DFT results

r2SCAN+U gives rhombohedral KFe3(SO4)2(OH)6 [R-3m, no. 166] (remark: without LO-TO splitting) a top zone-centre optical mode of 3598 1/cm.
HSE06+SOC predicts that n-type carriers in monoclinic BaSn2O3 [C2/c, no. 15] has a max. power factor/τ (T = 300 K) of 15 ×10¹⁰ W/(m K² s), a max. power factor/τ (T = 600 K) of 29 ×10¹⁰ W/(m K² s) and a max. power factor/τ (T = 900 K) of 40 ×10¹⁰ W/(m K² s).
r²SCAN predicts that rhombohedral La2ZnPtO6 [R-3, no. 148] has a one-dimensional rms displacement of La atoms at 0 K of 0.035 Å, a one-dimensional rms displacement of Zn atoms at 0 K of 0.039 Å, a one-dimensional rms displacement of Pt atoms at 0 K of 0.025 Å and a one-dimensional rms displacement of O atoms at 0 K of 0.062 Å.
r²SCAN predicts that monoclinic copper germanium sulphide has a large-polaron binding energy for holes of 9 meV and an electron polaron binding energy (Fröhlich model) of 4 meV.
r2SCAN+SOC gives electrons in MoN2 [P-6m2] (remark: The undoped crystal's own electrons and holes change the coefficient by 10 μV/K or more up to 10¹⁸ per cm³ at 900 K, and the second set's often at heavier doping and lower temperature too. Those values hang on the gap, and on giving electrons and holes the same relaxation time. r2SCAN usually makes a gap too narrow. HSE06 gives these bands a gap of 1.17 eV) a peak τ-scaled power factor σS²/τ at 300 K under the constraint abs(S) ≥ 100 μV K⁻¹ of 18 ×10¹⁰ W/(m K² s).
r2SCAN+SOC gives hole-type charge carriers in monoclinic Y5ScN6 [C2/m, no. 12] (remark: The undoped crystal's own electrons and holes change the coefficient by 10 μV/K or more up to 10¹⁸ per cm³ at 600 K and up to 10¹⁹ at 900 K, and the second set's often at heavier doping and lower temperature too. Those values, of which some even have their sign reversed, hang on the gap, and on giving electrons and holes the same relaxation time. r2SCAN usually makes a gap too narrow. HSE06 gives these bands a gap of 1.05 eV) a max. power factor/τ (T = 300 K) of 11 ×10¹⁰ W/(m K² s), a max. power factor/τ (T = 600 K) of 37 ×10¹⁰ W/(m K² s) and a max. power factor/τ (T = 900 K) of 81 ×10¹⁰ W/(m K² s).
HSE predicts that monoclinic molybdenum dioxydibromide [Cc, no. 9] has an electronic dielectric constant of 4.84, a n of 2.20, a birefringence of 0.284, a below-bandgap Fresnel reflectance of 0.141 and an electronic polarizability of 15.0 Å³ per formula unit.
r²SCAN predicts that Na4Li5(BO3)3 [C2/c] has a frequency ω of the strongest infrared-active mode of 1208 1/cm, an I_IR of the strongest band of 1564 km/mol, a total intensity of the IR-active modes of 10642 km/mol and a maximum polar LO phonon wavenumber of 1367 1/cm.